First-principles data

Crystal & Case & Theory & Remark & Result \\
\hline
amorphous indium gallium zinc oxide with an atomic ratio of In:Ga:Zn = 2:3:1 & Ga atom (bonded to 4 O; to 5 O without the defect; 3.89 Å from the defect) at an O vacancy holding two H (charge 0; as two H on metals; the missing O was bonded to 2 In and 2 Ga; nearest metals Ga at 2.2 Å, In at 2.3 Å, In at 2.4 Å, Ga at 2.5 Å and In at 3.4 Å) & HSE06 on r2SCAN geometries & such values missed their lab check; a learned potential made the glass & NQCC C_Q for Ga-71 28.3 MHz \\
amorphous InGaZnO4 (cooled at 3 K/ps) & Ga atom (bonded to 4 O; 2.73 Å from the defect) at an O vacancy holding one H (charge -1; as H on metal; the missing O was bonded to 3 Ga; nearest metals Ga at 1.7 Å, Ga at 2.0 Å, Ga at 2.2 Å, Ga at 3.0 Å and Zn at 3.3 Å) & LAK on r2SCAN geometries & such values missed their lab check; a learned potential made the glass; metals trap two of the electrons, and in HSE06 such forms are almost never as stable as charge +1 & NQCC C_Q for Ga-71 24.0 MHz \\
amorphous In-Ga-Zn oxide (In:Ga:Zn = 1:3:2) & Ga atom (neighbours O at 1.83, 1.84, 1.85 and 1.85 Å; nearest metal Zn at 2.90 Å; 2.33 Å from the defect) at an O vacancy (charge +2; the missing O was bonded to 1 In, 2 Ga and 1 Zn; nearest metals In at 2.0 Å, Ga at 2.3 Å, Zn at 2.4 Å, Ga at 2.4 Å and In at 2.7 Å) & LAK on r2SCAN geometries & such values missed their lab check; a learned potential made the glass; includes a lasting rearrangement of the glass; the sign means little, as η is near 1 & NQCC C_Q for Ga-71 -7.4 MHz; asymmetry ηQ of the quadrupole coupling tensor 0.98 \\
a-InGaO (In:Ga = 1:2) & Ga atom (bonded to 5 O at 1.85 to 2.04 Å), defect-free, quenched sample 6 & r2SCAN with semicore states & such values missed their lab check; a learned potential made the glass & NQCC C_Q for Ga-71 13.2 MHz \\
amorphous indium gallium zinc oxide with an atomic ratio of In:Ga:Zn = 3:2:1 & Ga atom (bonded to 5 O at 1.91 to 2.01 Å), defect-free, quenched sample 5 & LAK on r2SCAN geometries & such values missed their lab check; a learned potential made the glass & NQCC C_Q for Ga-71 18.4 MHz \\
a-GaZnO (Ga:Zn = 1:5) & Ga atom (bonded to 4 O; 3.57 Å from the defect) at an O vacancy holding one H (charge +1; as H on metal; the missing O was bonded to 1 Ga and 3 Zn; nearest metals Ga at 1.8 Å, Zn at 2.1 Å, Zn at 2.6 Å, Zn at 2.8 Å and Ga at 3.2 Å) & LAK on r2SCAN geometries & such values missed their lab check; a learned potential made the glass; the sign means little, as η is near 1 & NQCC C_Q for Ga-71 12.5 MHz \\
amorphous Ga2O3 & Ga atom (with a share of the trapped electrons; neighbours O at 1.90, 1.93 and 1.96 Å; nearest metal Ga at 2.43 Å; 1.86 Å from the defect) at an O vacancy holding one H (charge -1; as H on metal; the missing O was bonded to 3 Ga; nearest metals Ga at 1.9 Å, Ga at 1.9 Å, Ga at 2.0 Å, Ga at 2.6 Å and Ga at 3.2 Å) & DFT-r2SCAN & such values missed their lab check; a learned potential made the glass; metals trap two of the electrons & NQCC C_Q for Ga-71 -32.7 MHz; asymmetry ηQ of the quadrupole coupling tensor 0.37 \\
amorphous In-Ga oxide (In:Ga = 1:1) & Ga atom (bonded to 5 O; 3.75 Å from the defect) at interstitial H (charge +1; as a hydroxyl; nearest metals In at 2.5 Å, Ga at 2.5 Å, Ga at 2.7 Å, Ga at 3.1 Å and Ga at 3.1 Å) & HSE06 on r2SCAN geometries & such values missed their lab check; a learned potential made the glass; includes a lasting rearrangement of the glass & NQCC C_Q for Ga-71 22.0 MHz \\
amorphous Ga-Zn oxide (Ga:Zn = 1:1) & Ga atom (bonded to 4 O; 2.82 Å from the defect) at interstitial H (charge +1; as a hydroxyl; nearest metals Zn at 2.5 Å, Ga at 2.5 Å, Zn at 2.5 Å, Zn at 2.6 Å and Ga at 2.8 Å) & HSE06 on r2SCAN geometries & such values missed their lab check; a learned potential made the glass; includes a lasting rearrangement of the glass & NQCC C_Q for Ga-71 19.0 MHz \\
amorphous indium gallium zinc oxide with an atomic ratio of In:Ga:Zn = 1:4:1 & Ga atom (bonded to 5 O; 2.63 Å from the defect) at interstitial H (charge +1; as a hydroxyl; nearest metals Ga at 2.5 Å, Ga at 2.6 Å, Ga at 2.6 Å, Ga at 3.1 Å and Ga at 3.2 Å) & HSE06 on r2SCAN geometries & such values missed their lab check; a learned potential made the glass & NQCC C_Q for Ga-71 22.8 MHz \\
a-GaZnO (Ga:Zn = 5:1) & Ga atom (bonded to 4 O; 3.62 Å from the defect) at interstitial H (charge -1; as H on metal; nearest metals Ga at 1.6 Å, Ga at 2.7 Å, Ga at 3.2 Å, Ga at 3.2 Å and Zn at 3.4 Å) & DFT-r2SCAN & such values missed their lab check; a learned potential made the glass; usually not the lowest form at this charge; includes a lasting rearrangement of the glass & NQCC C_Q for Ga-71 19.0 MHz; asymmetry ηQ of the quadrupole coupling tensor 0.41 \\
a-GaZnO (Ga:Zn = 2:1) & Ga atom (bonded to 5 O; 3.56 Å from the defect) at an O vacancy holding one H (charge -1; as H on metal; the missing O was bonded to 2 Ga and 1 Zn; nearest metals Ga at 1.4 Å, Zn at 1.8 Å, Ga at 2.2 Å, Ga at 3.1 Å and Ga at 3.2 Å) & DFT-r2SCAN & such values missed their lab check; a learned potential made the glass; metals trap two of the electrons & NQCC C_Q for Ga-71 14.7 MHz; asymmetry ηQ of the quadrupole coupling tensor 0.65 \\
a-InGaO (In:Ga = 2:1) & Ga atom (bonded to 4 O; 3.48 Å from the defect) at an O vacancy (charge 0; the missing O was bonded to 4 In; nearest metals In at 1.7 Å, In at 1.9 Å, In at 2.3 Å, In at 2.4 Å and Ga at 3.5 Å) & LAK on r2SCAN geometries & such values missed their lab check; a learned potential made the glass; it may ionize in a larger cell; the sign means little, as η is near 1 & NQCC C_Q for Ga-71 -19.2 MHz \\
a-InGaO (In:Ga = 1:5) & Ga atom (bonded to 4 O at 1.83 to 1.88 Å), defect-free, quenched sample 7 & r2SCAN with semicore states & such values missed their lab check; a learned potential made the glass; the sign means little, as η is near 1 & NQCC C_Q for Ga-71 -8.6 MHz \\
a-InGaO (In:Ga = 3:1) & Ga atom (bonded to 5 O at 1.82 to 2.12 Å), defect-free, quenched sample 7 & r2SCAN with semicore states & such values missed their lab check; a learned potential made the glass & NQCC C_Q for Ga-71 22.1 MHz \\
amorphous In-Ga-Zn oxide (In:Ga:Zn = 4:2:3) & Ga atom (bonded to 4 O; 3.54 Å from the defect) at an O vacancy holding one H (charge -1; as H on metal; the missing O was bonded to 2 In and 2 Zn; nearest metals In at 1.7 Å, In at 2.1 Å, Zn at 2.3 Å, Zn at 2.3 Å and In at 3.2 Å) & LAK on r2SCAN geometries & such values missed their lab check; a learned potential made the glass; metals trap two of the electrons, and in HSE06 such forms are almost never as stable as charge +1 & NQCC C_Q for Ga-71 16.1 MHz \\
amorphous indium gallium zinc oxide with an atomic ratio of In:Ga:Zn = 1:2:1 & Ga atom (bonded to 4 O at 1.82 to 1.86 Å), defect-free, quenched sample 8 & r2SCAN with semicore states & such values missed their lab check; a learned potential made the glass & NQCC C_Q for Ga-71 10.3 MHz \\
amorphous In-Ga-Zn oxide (In:Ga:Zn = 4:1:1) & Ga atom (bonded to 4 O; 2.44 Å from the defect) at an O vacancy with one H 4.0 Å away (charge -1; as H on metal; the missing O was bonded to 4 In; the metals nearest to the vacant site are In at 1.7 Å, In at 1.9 Å, In at 2.0 Å, Zn at 3.7 Å and Ga at 3.8 Å) & LAK on r2SCAN geometries & such values missed their lab check; a learned potential made the glass; metals trap two of the electrons, and in HSE06 such forms are almost never as stable as charge +1 & NQCC C_Q for Ga-71 14.7 MHz \\
amorphous In-Ga-Zn oxide (In:Ga:Zn = 3:1:1) & Ga atom (neighbours O at 1.82, 1.88 and 1.92 Å; H at 1.62 Å; nearest metal Ga at 3.09 Å; 1.62 Å from the defect) at an O vacancy holding two H (charge +2; as one H on metal and a hydroxyl; the missing O was bonded to 2 In and 1 Ga; nearest metals Ga at 1.7 Å, In at 2.3 Å, In at 2.9 Å, In at 3.3 Å and Zn at 3.4 Å) & DFT-r2SCAN & such values missed their lab check; a learned potential made the glass; includes a lasting rearrangement of the glass & NQCC C_Q for Ga-71 16.8 MHz; asymmetry ηQ of the quadrupole coupling tensor 0.62 \\
a-GaZnO (Ga:Zn = 1:2) & Ga atom (neighbours O at 1.85, 1.87 and 1.88 Å; H at 1.64 Å; nearest metal Zn at 2.96 Å; 1.64 Å from the defect) at an O vacancy holding one H (charge +1; as H on metal; the missing O was bonded to 1 Ga and 3 Zn; nearest metals Ga at 1.8 Å, Zn at 2.0 Å, Zn at 2.3 Å, Zn at 3.1 Å and Ga at 3.4 Å) & DFT-r2SCAN & such values missed their lab check; a learned potential made the glass; includes a lasting rearrangement of the glass; the sign means little, as η is near 1 & NQCC C_Q for Ga-71 -9.6 MHz; asymmetry ηQ of the quadrupole coupling tensor 0.98 \\